DFT results

| formula | system | functional | remark | result |
|---|---|---|---|---|
| Si(001)-2×1 with adsorbed H on all spectator sites | band of the rock of SiH2 bonded to Cl and Ge (one mode per cell) at the reacting site after the step SiH2Cl2(g) → SiH2Cl* + Cl* (at neighbouring atoms of two dimers in one row (bare Ge and bare Ge)), 2.4 nm² cell | DFT (PBEsol) | not checked against measurements; the product may have lower forms; rough, from few k-points | infrared intensity per cell, sum of the two in-plane polarizations 0.5 km/mol |
| amorphous SiO2 surface with 4.1 OH groups per nm² | band of the wag of CH2 bonded to C and Si (one mode per cell) at the reacting site after the step O-H* + Si(nPr)Cl3 → O-Si(nPr)Cl2* + HCl, 1.5 nm² cell | DFT (PBEsol) | not checked against measurements; one small patch, and a learned potential made the glass; the product may have lower forms | IR intensity per cell from the dynamic dipole normal to the surface 25 km/mol |